Computed values

Calculations on orthorhombic TaRb₃O₄ (Cmc2₁, orthorhombic) with r2SCAN, on the structure from r2SCAN+rVV10 yield an electronic permittivity in r2SCAN of 2.58.
Calculations on SbAsO3 (Pbca) with r2SCAN, on the structure from r2SCAN+rVV10 yield an electronic permittivity in r2SCAN of 4.28.
With r2SCAN, on the structure from r2SCAN, we obtain for rhombohedral NaTaB₂O₆ (R3̄, rhombohedral) an electronic permittivity in r2SCAN of 3.30.
With r2SCAN, on the structure from HSE06, we obtain for Na2O2 (P-62m) an electronic permittivity in r2SCAN of 2.34.
With r2SCAN, on the structure from HSE06, we obtain for rhombohedral ThCaSbAs (R3m, rhombohedral) an electronic permittivity in r2SCAN of 13.52.
Calculations on Na2B2O3(OH)2 (C2) with r2SCAN, on the structure from r2SCAN yield an electronic permittivity in r2SCAN of 2.33.
With r2SCAN, on the structure from r2SCAN+rVV10, we obtain for triclinic Sn₃Tl₄Se₅ (P1, triclinic) an electronic permittivity in r2SCAN of 11.95.
With r2SCAN, on the structure from r2SCAN, we obtain for triclinic NaSbBr₂F₂ (P1̄, triclinic) an electronic permittivity in r2SCAN of 3.55.
Calculations on orthorhombic Nb₂BiNaO₇ (P2₁2₁2₁, orthorhombic) with r2SCAN, on the structure from HSE06 yield an electronic permittivity in r2SCAN of 4.23.
With r2SCAN, on the structure from r2SCAN+rVV10, we obtain for monoclinic PdAsSe (C2/c, monoclinic) an electronic permittivity in r2SCAN of 14.92.
Calculations on TlCaSbTe3 (C2/m) with r2SCAN, on the structure from rev-vdW-DF2 yield an electronic permittivity in r2SCAN of 19.35.
Calculations on monoclinic Ti₆K₂O₁₃ (C2/m, monoclinic) with r2SCAN, on the structure from HSE06 yield an electronic permittivity in r2SCAN of 3.65.
Calculations on ilmenite TiMgO₃ with r2SCAN, on the structure from HSE06 yield an electronic permittivity in r2SCAN of 4.36.
With r2SCAN, on the structure from r2SCAN, we obtain for monoclinic ScOF (P21/c) an electronic permittivity in r2SCAN of 3.51.
With r2SCAN, on the structure from HSE06, we obtain for orthorhombic BeKAs (Pnma, orthorhombic) an electronic permittivity in r2SCAN of 5.33.
Calculations on AgAu3Se2 (R-3m) with r2SCAN, on the structure from r2SCAN+rVV10 yield an electronic permittivity in r2SCAN of 10.43.
With r2SCAN, on the structure from r2SCAN+rVV10, we obtain for tetragonal CdAs₂ (I4₁22, tetragonal) an electronic permittivity in r2SCAN of 12.46. As measured, it has an electronic permittivity of 10 (high-frequency reflectivity).
With r2SCAN, on the structure from HSE06, we obtain for rhombohedral PbCO₃ (R3̄c, rhombohedral) an electronic permittivity in r2SCAN of 3.64.
With r2SCAN, on the structure from HSE06, we obtain for triclinic HgLiCO₃ (P1̄, triclinic) an electronic permittivity in r2SCAN of 3.27.